First-principles data

YAlN2 (Pna21, #33), (010) surface plane, 10.5 Å film / DFT (PBEsol) / ionisation energy: 4.0 eV
Ca2Mg3La (P4/mmm, #123), (101) surface plane, 11.1 Å film / r2SCAN+SOC / density of states N(E) averaged over approximately E_F ± 0.2 eV: 1.024 states/eV per atom
Pt2Cu5Zn (Pbam, #55), neutral Zn antisite on the Cu site (Zn_Cu) (site 3 of 3), 32-atom cell, from the pure elements / DFT (PBEsol) / defect formation enthalpy ΔH_f: -0.6 eV
RbMnO2 (P-1, #2), substitutional S impurity at the O site (S_O) (site 4 of 6), 1 in 12 / DFT (PBEsol) (remark: not the ground state) / calculated largest E_g near the Fermi energy: 0.536 eV / calculated E_LUMO − E_HOMO: 0.536 eV
Na5HCl4 (I4/mmm, #139) / PBEsol+D3(BJ) / orientationally averaged effective hole mass (harmonic average): 2.921 m0
La3Co2Sn7 (P2/m), neutral Sn-on-Co antisite, 24-atom cell / r2SCAN meta-GGA / density of states N(E) averaged over approximately E_F ± 0.4 eV: 0.465 states/eV per atom
TbHO2 (P21/m), (010) surface, 7.3 Å film / HSE06 hybrid DFT / maximum local spin moment: 5.886 μB
Ag4Cu (R-3m), (0001) surface, 11.4 Å film / HSE12s (remark: doubtful: it includes the strain energy of another functional's geometry) / surface formation energy: 0.7 J m-2
PdNiCu2 (R-3m, #166), (11-20) surface plane, 5.2 Å film / DFT (PBEsol) / electron work function: 4.7 eV
K2HF (P4/mmm), Ba substituting for K (next to 4 F and 2 H), 1 in 16 / HSE06 hybrid DFT (remark: doubtful: it includes the strain energy of another functional's geometry) / ΔE_sub: 1.1 eV
YSI, two-dimensional crystal / HSE06 hybrid DFT / electron affinity (EA): 3.5 eV
BaZnPb (P63/mmc, #194), substitutional Cd impurity at the Zn site (Cd_Zn), 1 in 8 / WC (remark: doubtful: it includes the strain energy of another functional's geometry) / ΔE_sub: -0.1 eV
In2Al6As7Sb (P3m1, #156), substitutional Si impurity at the Al site (Si_Al) (site 1 of 6), 1 in 18 / DFT (PBEsol) (remark: doubtful) / total spin magnetic moment of the cell: 0.132 μB / maximum local spin moment: 0.022 μB
KGa3 (F222, #22), substitutional Pb impurity at the Ga site (Pb_Ga) (4-fold site), 1 in 18 / DFT (PBEsol) / ΔE_sub: 1.1 eV
Mo3ScCo8 (P1, #1), close pair / HSE06 hybrid DFT / density of states N(E) averaged over approximately E_F ± 0.4 eV: 0.501 states/eV per atom / degree of spin polarisation around E_F: 15.35 % / total spin magnetic moment of the cell: 29.24 μB / maximum local spin moment: 2.011 μB
SrMgAu2Ga2 (P-3m1, #164), (10-10) surface plane, 15.4 Å film / TM / electron work function: 4.3 eV